{"formula": "AuCu14Zn", "sg": "Amm2", "case": "neutral Cu vacancy defect (VCu) (site 1 of 7), simulation box of 48 atoms", "xc": "hybrid DFT (HSE06)", "D(E) averaged from about 0.4 eV below to about 0.4 eV above E_F [states/eV per atom]": 0.226}
{"formula": "Rb2SrSnTe4(001) slab", "sg": "I-42m", "case": "8.0 Å thick layer", "xc": "r2SCAN+SOC", "remark": "doubtful: it includes the strain energy of another functional's geometry", "γ_surf [J m⁻²]": 0.45}
{"formula": "W3Mo2S5Se5", "sg": "Cm", "case": "sheet, 2-layer-thick film", "xc": "optB88-vdW", "calculated band gap [eV]": 1.19}
{"formula": "MnN", "sg": "I4/m", "xc": "MACE-MPA-0 (machine-learned potential)", "formation energy from the elements [eV/atom]": -0.30}
{"formula": "RbHgBr3(001) slab", "sg": "C2/m", "case": "10.2 Å thick layer", "xc": "HSE12s", "calculated band gap [eV]": 3.80}
{"formula": "MgZn6Se5Te2", "sg": "R3m", "case": "neutral Se vacancy (site 4 of 5), 42-atom cell, from the pure elements", "xc": "hybrid DFT (HSE06)", "defect formation enthalpy ΔH_f [eV]": 3.74}
{"formula": "GeS2", "sg": "Fdd2", "case": "C on the Ge site (CGe) (site 2 of 2), 1 in every 12 substituted", "xc": "hybrid DFT (HSE06)", "substitutional energy [eV]": 3.13}
{"formula": "ZrS2(100) slab", "sg": "P21/m", "case": "9.6 Å thick layer", "xc": "hybrid DFT (HSE06)", "calculated band gap [eV]": 1.95, "lab value": "bulk ZrS2 (P-3m1): band gap 1.7 eV"}
{"formula": "Zr3NbCu2", "sg": "P4/mmm", "case": "W substituting for Nb, 1 in 4", "xc": "optB88-vdW", "remark": "doubtful: it includes the strain energy of another functional's geometry", "substitutional energy [eV]": -0.04}
{"formula": "ScCuSnS3(110) slab", "sg": "Cmc21", "case": "7.2 Å thick layer", "xc": "TM", "remark": "doubtful: it includes the strain energy of another functional's geometry", "γ_surf [J m⁻²]": 0.58}
{"formula": "Ti4NbRu5", "sg": "P4/mmm", "case": "(110) surface, 6.5 Å film", "xc": "DFT (r2SCAN)", "D(E) averaged from about 0.2 eV below to about 0.2 eV above E_F [states/eV per atom]": 0.727}
{"formula": "Nb2Mo", "sg": "I4/mmm", "case": "(001) surface, 14.6 Å film", "xc": "DFT (r2SCAN)", "⟨d_NN⟩ [angstrom]": 2.748, "distance between the top and bottom atomic planes of the slab [angstrom]": 12.83, "minimum interatomic distance [angstrom]": 2.705}